{"formula": "zinc-blende BP", "sg": "No. 216", "case": "vacancy on the P sublattice, charge state +1", "xc": "hybrid DFT (HSE06)", "remark": "from a small supercell, whose images affect the defect strongly; a lower structure may have been missed; this charge state may not be the stable one", "distance of the 4 nearest-neighbour B atoms from the vacant lattice site [Å]": 2.10}